hybrid DFT (HSE06) gives Ir4Ga8Si (Cmce) a calculated bandgap energy of 0.58 eV.
hybrid DFT (HSE06) gives V2SiSe4 (Pnma) a calculated bandgap energy of 2.43 eV.
DFT (r2SCAN) predicts that the tantalum molybdenum nitride Ta2MoN3 (#189) has a calculated bandgap energy of 0.00 eV.
r2SCAN+rVV10 gives trifluorosulfonium tetrafluoroborate (#146) a calculated bandgap energy of 6.27 eV.
hybrid DFT (HSE06) gives Cu2GaBS4 (#82) a calculated bandgap energy of 3.08 eV.
hybrid DFT (HSE06) predicts that Ga7GeAs3S4 (#160) has a calculated bandgap energy of 0.99 eV.
hybrid DFT (HSE06) gives AlSiSe (R-3m) a calculated bandgap energy of 1.79 eV.
hybrid DFT (HSE06) predicts that intermetallic ScMgPtIn (#216) has a calculated bandgap energy of 0.00 eV.